First-principles data

DFT (LDA) gives neutral V_La in LaPb3 (P4/mmm) (under +1% of biaxial strain in the (001) plane, 32-atom cell) a mean density of states in a window of roughly ±0.4 eV centred on EF of 0.569 states/eV per atom. Experimentally, Te (A8, P3121) has a work function of 4.76 eV (photoelectric). hybrid DFT (HSE06) gives the (0001) surface of trigonal tellurium (P3_121) (10.0 Å film) an E_vac − EF of 4.5 eV.